Simulation summary

crystal  symmetry  case  theory  result  lab value
Al4 La1 Si3  P1̄, no. 2  -  r2SCAN  net magnetic moment μ 0.00 μB per atom  -
ordered Sr₀.₆Ca₀.₄O  R3̄m, no. 166  -  r2SCAN  net magnetic moment μ 0.00 μB per atom  -
Ba3 Nb4 O15 Rh1  P4/mbm, no. 127  -  r2SCAN  shear modulus G 83 GPa; tensile modulus 212 GPa  -
Cu1 La2 O6 Ti1  P2/c, no. 13  -  HSE06  heat of formation -2.88 eV atom⁻¹  -
Ag1 S2 Sc1  C2, no. 5  -  HSE06  theoretical Eg 1.93 eV  -
Fe15 Pd1  Pm3̄m, no. 221  (110) surface plane  r2SCAN  surface energy per unit area 2.42 J/m²  -
Mn3GaN  Pm-3m  -  r2SCAN  max. atomic moment 3.14 μB; μ_0M_s 0.64 T; abs((N_↑ − N_↓)/(N_↑ + N_↓)) at EF 14 %; energy by which FM order is favored over the best competing order -108 meV per magnetic atom  ordered moment 2.34 μB (cubic, for Mn, 4.2 K)
Ga8 Mn4 Sc1  I4/mmm, no. 139  -  r2SCAN  B0 88 GPa  -
Ga1 O4 V2  C2/c, no. 15  -  r²SCAN+U  net magnetic moment μ 0.00 μB per atom  -
Cu2 O3 Zn2  P2, no. 3  -  r2SCAN  heat of formation -1.10 eV atom⁻¹  -
Ca3TiN3  Cmcm  -  r2SCAN  theoretical Eg 0.89 eV  -
Fe1 Li2 O3  C2/m, no. 12  -  r²SCAN+U  net magnetic moment μ 0.67 μB per atom  -
Al1 Fe1 Ir2  Fm3̄m, no. 225  -  r2SCAN  mean atomic volume 13.5 A^3/atom  -
Mn4 Pd1 Pt3  I4/mmm, no. 139  -  r2SCAN  heat of formation -0.71 eV atom⁻¹  -
TaNbOs8  C2  compare: mixture  LDA  LDA equilibrium volume 14.34 A^3/atom; E_form calculated within the LDA -0.109 eV atom⁻¹  -
KFeCrV2O8(OH)  P21/m  -  r2SCAN  heat of formation -2.21 eV atom⁻¹  -